PBE+D3 run on InGaAl₂P₄ [R3m, no. 160], (101̄0)-plane biaxial strain: +0.75% finished: V/N = 22.4 Å^3/atom